Calculated properties

intermetallic NbFe₄Ga [F4̄3m, No. 216]; r2SCAN; magnetization M 1.30 Bohr magnetons per atom
BaFe₂Nb₂(PO₄)₆ [R3, No. 146]; r²SCAN+U; magnetization M 0.00 Bohr magnetons per atom
Ra₂NpAmO₆ (radium neptunium americium oxide) [Fm3̄m, No. 225]; r2SCAN; magnetization M 0.00 Bohr magnetons per atom
Sr₂MnAlSe₅ (strontium manganese aluminum selenide) [Cmc2₁, No. 36]; r²SCAN+rVV10; magnetization M 0.44 Bohr magnetons per atom
intermetallic NaBa₅Pd₂ [Immm, No. 71]; r2SCAN; magnetization M 0.06 Bohr magnetons per atom
NiCr₂O₆ (nickel chromium oxide) [P1̄, No. 2]; r²SCAN+U; magnetization M 0.00 Bohr magnetons per atom
ScMnNiGe₂ (scandium manganese nickel germanide) [I4̄m2, No. 119]; r2SCAN; magnetization M 0.00 Bohr magnetons per atom
intermetallic Zr₂TiPd [P4/mmm, No. 123]; r2SCAN; magnetization M 0.00 Bohr magnetons per atom
Sc₂Mn₃RhSi₄ (scandium manganese rhodium silicide) [P4̄m2, No. 115]; r2SCAN; magnetization M 0.14 Bohr magnetons per atom
Cu₃NiSe₄ (copper nickel selenide) [I4̄2m, No. 121]; r2SCAN; magnetization M 0.00 Bohr magnetons per atom
LiCu₃MnS₄ (lithium copper manganese sulfide) [P4̄3m, No. 215]; r2SCAN; magnetization M 0.33 Bohr magnetons per atom
LiMg2HgF8 [Cmmm]; r2SCAN; magnetization M 0.00 Bohr magnetons per atom
Li₂RuBr₆ (lithium ruthenium bromide) [P3̄1m, No. 162]; r²SCAN+rVV10; magnetization M 0.00 Bohr magnetons per atom
FeAl₆Ge₂ (iron aluminum germanide) [P6̄2m, No. 189]; r2SCAN; magnetization M 0.00 Bohr magnetons per atom
MgInNpCl6 [P-31c]; r²SCAN+U; magnetization M 0.44 Bohr magnetons per atom
intermetallic Ni₅Rh₄ [I4/mmm, No. 139]; r2SCAN; magnetization M 0.91 Bohr magnetons per atom
Y₆CTe₂ [P2₁/c, No. 14]; r²SCAN+rVV10; magnetization M 0.16 Bohr magnetons per atom
FrEuI₃ (francium europium iodide) [Cmcm, No. 63]; r²SCAN+rVV10; magnetization M 1.40 Bohr magnetons per atom
CaVTeO6 [P-31c]; r2SCAN; magnetization M 0.00 Bohr magnetons per atom
Na₄CeY₃S₈ (sodium cerium yttrium sulfide) [R3̄m, No. 166]; r2SCAN; magnetization M 0.06 Bohr magnetons per atom
Cu(HSO₄)₂ (copper(II) hydrogen sulfate) [P2₁/c, No. 14]; r²SCAN+U; magnetization M 0.08 Bohr magnetons per atom
CoC4O4·6H2O [P21/c]; r²SCAN+U+rVV10; magnetization M 0.11 Bohr magnetons per atom
intermetallic TaMnFeCo [F4̄3m, No. 216]; r2SCAN; magnetization M 1.26 Bohr magnetons per atom
Ra₂Cr₂Ti₄O₁₃ (radium chromium titanium oxide) [C2/m, No. 12]; r²SCAN+U; magnetization M 0.00 Bohr magnetons per atom